According to r2SCAN+rVV10, single Au atom on freestanding monolayer 1H-WS$_2$ with one W and its six coordinating S atoms removed (where the adatom comes to rest) has a Bader charge on the Au atom of -0.78 e, a site-projected moment of Au (Hirshfeld scheme) of 0.04 μB, a total magnetization of 1 μB and a closest Au–W distance of 2.96 Å.